{"compound": "Cu6 In1", "space_group": "Fm-3m", "method": "r2SCAN", "mass per unit volume [g cm⁻³]": 8.27, "energy above the convex hull of competing phases [meV atom⁻¹]": 208, "atomisation energy per atom [eV atom⁻¹]": 3.49, "N(EF) [per eV per atom]": 0.23}
{"compound": "Co1 Ge2 Mn1", "space_group": "Pmn21", "method": "r2SCAN", "mass per unit volume [g cm⁻³]": 7.64, "energy above the convex hull of competing phases [meV atom⁻¹]": 126, "atomisation energy per atom [eV atom⁻¹]": 3.98, "N(EF) [per eV per atom]": 0.43}